compound & system & method & remark & result \\
\hline
gas-phase dissociative electron attachment e⁻ + Rh(Me-amd)(C2H4) → Rh(C2H4) + Me-amd⁻ & Me-amd: N,N'-dimethylacetamidinato & PBE0-D3(BJ)//ωB97X-D3(BJ) & not checked against measurements & minimum energy thermochemically required for the reaction at 0 K 1.45 eV \\
Si-doped polar orthorhombic (Pca2_1) Hf$_{0.5}$Zr$_{0.5}$O$_{2}$ with Si on 6.25% of the cation sites and uncompensated vacancies on 1.56% of the O sites & stress-free, one quasi-random Hf15Zr15Si2O63 cell & HSE06 & not checked against measurements; the polar phase is strongly distorted & mean static relative permittivity at constant strain 26.0; average ion-clamped dielectric constant ε$_{∞}$ 4.53; static dielectric constant for E ∥ a (long axis), clamped cell 19.0; static dielectric constant along b at fixed strain 27.4; ε$_{c}$ at fixed strain (static, polar axis) 31.4 \\
methylated amorphous SiO$_{2}$ with 2.8 Si-CH$_{3}$/nm² and 1.4 OH/nm² (model of SiOCH) & reaction CH3O3S* + H2 → MeSO3H + H* at a full inhibitor layer of methanesulfonic acid (bound by MeSO3H + OH* → CH3SO3* + H2O; 0.7 per nm²), 1.45 nm² cell & ωB97M-V//r2SCAN+rVV10 & r2SCAN+rVV10 missed its lab check on layers' densities and losses; one patch of a glass that a learned potential made; the slab may have a lower form & energy barrier with respect to the adsorbed state 1.85 eV; transition-state energy relative to the separated reactants 1.75 eV; reaction energy before product desorption, relative to the separated reactants 0.78 eV; reaction energy from the separated reactants to the separated products 1.33 eV; gaseous product desorption energy 0.55 eV \\
near-interfacial H_i defect in an a-HfO$_{2}$/a-InGaZnO$_{4}$ stack & 1.0 Å into the amorphous InGaZnO4 from interface 1, bonded to 1 O at charge +1, bonded to 1 In + 1 Zn at charge -1 & HSE06 & one site in one model & net spin polarization N↑ − N↓ in charge state -1 0.00 Bohr magnetons; minimum bond length at the H atom (H–Zn bond), charge state -1 1.718 angstrom; intrinsic atomic orbital (IAO) partial charge of H in charge state -1 -0.34 e \\
the gas-phase ion-pair formation e⁻ + CMe4 → tBu⁺ + CH3⁻ + e⁻ & parent molecule: neopentane & r2SCAN-D4//ωB97X-D3(BJ) & not checked against measurements & minimum energy thermochemically required for the reaction at 0 K 10.12 eV \\
Al(N(CH$_{3}$)$_{2}$)2F/RuAl(100) (Al-terminated) & - & rev-vdW-DF2 & this method missed its lab check & adsorption energy E$_{ads}$ (negative = bound) -3.42 eV; ΔE$_{f}$ (vs. Al(s), CH$_{4}$(g), NH$_{3}$(g), HF(g), H$_{2}$(g)) -1.45 eV \\
1L PtSe$_{2}$ on 1L GaSe with parallel alignment and AbbA-CaB stacking order & sites lettered from the bottom, anions in capitals, strained to a common lattice & optB86b-vdW & not checked against measurements; sensitive to the choice of valence shells & relative energy (AbbA BcA stacking taken as zero) -1.18 meV per unit cell; vertical separation between the closest atomic planes of neighboring layers 3.063 angstrom \\
(100) twin plane in monoclinic HfO$_{2}$ & - & PBEsol & not checked against measurements & work of separation of the interface 3.51 J/m^2 \\
oxygen vacancy in TiN(111)/a-HfO$_{2}$/TiN(111) stack with 5.2 extra O atoms per nm² & 9.4 Å from the electrode's outer plane at interface 1, in the amorphous HfO2, at a site bonded to 4 Hf, 8.6×10¹³ per cm² & r²SCAN & one site in one model; includes a wider rearrangement of the stack; not checked against measurements & formation energy with E$_{F}$ at the electrode Fermi level, relative to O$_{2}$ molecules 4.26 eV; E$_{scav}$(O), this site → interstitial in the electrode interior (negative = exothermic) 5.35 eV; energy cost of moving oxygen from this site into an existing nitrogen vacancy in the electrode (negative when favourable) -0.63 eV; segregation energy of this site's O to the nearer interface (negative = segregation favored) -1.49 eV \\
the gas-phase dissociative ionization e⁻ + CS → C + S⁺ + 2 e⁻ & - & PBE0-D3(BJ)//ωB97X-D3(BJ) & not checked against measurements & minimum energy thermochemically required for the reaction at 0 K 17.61 eV \\
polar orthorhombic (Pca21) ZrO$_{2}$ with Sc on 6.25% of the cation sites and compensating vacancies on 1.56% of the O sites & (001) film at -2% biaxial strain, one quasi-random Zr30Sc2O63 cell, uniform polarization reversal with oxygen crossing the cation planes, through Pbcm & PBEsol & the same calculation in r2SCAN+rVV10 missed its lab check; real films switch at far lower fields & E$_{c}$ (intrinsic, max. path slope, forward) 16.8 MV/cm; intrinsic E$_{c}$ from the steepest slope of the path (backward) 18.1 MV/cm \\
C$_{2}$H$_{4}$/IrSi(011), Si-terminated, axes b < a < c & - & detailed balance with unit sticking on RPBE//rev-vdW-DF2 & the same calculation in rev-vdW-DF2 missed its lab check on binding energies & common logarithm of the desorption rate coefficient k$_{des}$ in s⁻¹ at 200 °C 12.7; common logarithm of the desorption rate coefficient k$_{des}$ in s⁻¹ at 300 °C 13.4; common logarithm of the desorption rate coefficient k$_{des}$ in s⁻¹ at 400 °C 13.9 \\